Simulation summary

r²SCAN+rVV10 run on Cs2MnAuSe4 (Amm2) finished: Mn-projected spin moment magnitude from a calculation with spin-orbit coupling = 3.71 Bohr magnetons
r2SCAN meta-GGA run on CaZnOS (Cmc2_1) finished: incompressibility = 78 GPa